DFT results

With DFT (r2SCAN), we obtain for Zr₃As₂Se in Immm a magnetic moment of 0.00 Bohr magnetons per atom.
With DFT (r2SCAN), we obtain for SnNbO₃Cl in Cc a magnetic moment of 0.00 Bohr magnetons per atom.
Calculations on pilsenite (Bi₄Te₃) with optB86b-vdW yield a magnetic moment of 0.00 Bohr magnetons per atom.
Calculations on cadmium metaniobate in P-3 with hybrid DFT (HSE06) yield a magnetic moment of 0.00 Bohr magnetons per atom.
Calculations on Au₂Zn₂Sb in I4/mmm with DFT-PBEsol yield a magnetic moment of 0.00 Bohr magnetons per atom.
With r²SCAN+D4, we obtain for GaAlI₂Cl₂ in C2 a magnetic moment of 0.00 Bohr magnetons per atom.
Calculations on BaSi₂Se₅ in Pnma with r²SCAN+rVV10 yield a magnetic moment of 0.00 Bohr magnetons per atom.
With r²SCAN+rVV10, we obtain for aluminum monosulfide in R3m a magnetic moment of 0.00 Bohr magnetons per atom.
With DFT (r2SCAN), we obtain for LiMg₂Au in F-43m a magnetic moment of 0.00 Bohr magnetons per atom.
With DFT (r2SCAN), we obtain for BaPdSn₃ in I4mm a magnetic moment of 0.00 Bohr magnetons per atom.
Calculations on Pb2SnCl6 in Pnma with r²SCAN+rVV10 yield a magnetic moment of 0.00 Bohr magnetons per atom.
With DFT (r2SCAN), we obtain for LuPtSi in I41md a magnetic moment of 0.00 Bohr magnetons per atom.
With DFT (r2SCAN), we obtain for cadmium pyrovanadate in C2/m a magnetic moment of 0.00 Bohr magnetons per atom.
With DFT (r2SCAN), we obtain for Y₂NiO₂ in I4/mmm (remark: the magnetic order is undecided) a magnetic moment of 0.00 Bohr magnetons per atom.
With hybrid DFT (HSE06), we obtain for ordered Ga₀.₂₅Al₀.₇₅N in Pm a magnetic moment of 0.00 Bohr magnetons per atom.
Calculations on CaPdP in P-6m2 with DFT (r2SCAN) yield a magnetic moment of 0.00 Bohr magnetons per atom.